Computed values

clean Ru(0001) surface, inhibitor layer of benzoic acid (bound by PhCOOH → C7H5O2* + ½ H2), 1.57 nm² cell | RPBE//r2SCAN+rVV10 (remark: r2SCAN+rVV10 missed its lab check on layers' densities and losses) | saturation coverage, until sites run out or further molecules gain over 2.0 eV less than the first 2.5 molecules per nm²
atomic F adsorbed on Si0.5Ge0.5(100), with OH on each dimer's Si and H on its Ge, on alternate sides of the row, coverage 0.82 per nm² | rev-vdW-DF2//r2SCAN+rVV10 (remark: not checked against measurements; one random arrangement of the alloy; a bond of the surface opens) | binding energy to the surface (negative if bound) -4.37 eV | Ead referenced to 0.5 F2 -3.19 eV
a-InGaZnO (In:Ga:Zn = 1:1:4), O atom (bonded to 2 Ga and 2 Zn; 2.81 Å from the defect) at interstitial H (charge -1; as H on metal; nearest metals Ga at 1.5 Å, Ga at 2.3 Å, Zn at 2.5 Å, Zn at 3.0 Å and Ga at 3.1 Å) | r2SCAN (remark: not checked against measurements; a learned potential made the glass; usually not the lowest form at this charge; without the cell's charged background, about 0.2 eV higher per unit of positive charge; with the core hole its sign may differ) | initial-state oxygen 1s core-electron binding energy minus its mean value in the film without defects 0.15 eV | initial-state O 1s core-level shift (CLS) from the same atom's binding energy in the pristine structure -0.30 eV
isolated neutral Ag–Cd atom pair, lowest electronic state found, classical scattering by the repulsive part of the potential, Ag striking Cd at rest, by laboratory energy | scalar-relativistic r2SCAN (remark: not checked against measurements) | nuclear stopping cross section at 196 eV 526 eV Å² | nuclear stopping cross section at 588 eV 1010 eV Å² | nuclear stopping cross section at 1960 eV 1870 eV Å² | nuclear stopping cross section at 5879 eV 3090 eV Å²